{"formula": "MgO(100), initially bare, with O swapped for 2 F at 11.4 nm⁻²", "case": "recoil ejection of MgF4 from the surface, kick along the outward normal to the entire MgF₄ group with the ligands it shares with neighbours, 1 Mg–F and 7 F–Mg surface bonds, Mg 0.45 Å beneath the top atom, cell area 1.41 nm², 0 K", "xc": "r2SCAN molecular dynamics", "remark": "not checked against measurements", "estimated kinetic energy of outward center-of-mass motion of escaped MgF₄ for a recoil of 26.27 eV [eV]": 3.86}